Simulation summary

Calculations on a neutral Zr vacancy in Hf2ZrCN2 (I4/mmm) (30-atom cell, from the pure elements) with PBE yield a formation energy E_f of 5.39 eV.

Calculations on a neutral Ti vacancy in AlB2-type TiB2 (P6/mmm) (24-atom cell) with vdW-DF-C09 yield an electronic DOS in a window of about ±0.4 eV centered on the Fermi energy of 0.195 states/eV per atom.

With PBE0@PBE, we obtain for a 2D sheet of BiBr4I2In (P1, #1) (2 layers thick) a calculated band-gap energy of 3.65 eV.

With SCAN, we obtain for Sb substituting for Te (site 4 of 4) in WMoTe4 (P21/m) (12.5% Sb) an electronic DOS in a window of about ±0.4 eV centered on the Fermi energy of 0.296 states/eV per atom.